First-principles data

When a Zn atom (bonded to 4 O at 1.91 to 1.99 Å) in amorphous Ga-Zn oxide (Ga:Zn = 1:1) (defect-free, quenched sample 7) is calculated with LAK on r²SCAN geometries (remark: such values missed their lab check; a learned potential made the glass), the nuclear quadrupole coupling constant C_Q of ⁶⁷Zn is 19.5 MHz. We ran HSE06 on r²SCAN geometries on a Zn atom (bonded to 3 O; to 4 O without the defect; 1.82 Å from the defect) at an O vacancy holding one H (charge -1; as H on metal; the missing O was bonded to 2 In and 1 Zn; nearest metals In at 1.7 Å, Zn at 1.8 Å, In at 2.6 Å, Zn at 2.8 Å and In at 3.0 Å) in amorphous indium-zinc oxide (1:5 In:Zn) (remark: such values missed their lab check; a learned potential made the glass; it may ionize in a larger cell; metals trap two of the electrons, and in HSE06 such forms are almost never as stable as charge +1) and found that its nuclear quadrupole coupling constant C_Q of ⁶⁷Zn is -13.1 MHz. We ran LAK on r²SCAN geometries on a Zn atom (bonded to 4 O at 1.91 to 2.18 Å) in amorphous gallium-zinc oxide (1:5 Ga:Zn) (defect-free, quenched sample 4) (remark: such values missed their lab check; a learned potential made the glass; the sign means little, as η is near 1) and found that its nuclear quadrupole coupling constant C_Q of ⁶⁷Zn is 24.9 MHz. We ran HSE06 on r²SCAN geometries on a Zn atom (bonded to 4 O; to 5 O without the defect; 1.94 Å from the defect) at an O vacancy (charge 0; the missing O was bonded to 3 In and 1 Zn; nearest metals In at 1.9 Å, Zn at 1.9 Å, In at 2.1 Å, In at 3.2 Å and Zn at 3.5 Å) in amorphous In-Ga-Zn oxide (In:Ga:Zn = 3:2:1) (remark: such values missed their lab check; a learned potential made the glass; it may ionize in a larger cell) and found that its nuclear quadrupole coupling constant C_Q of ⁶⁷Zn is 20.9 MHz.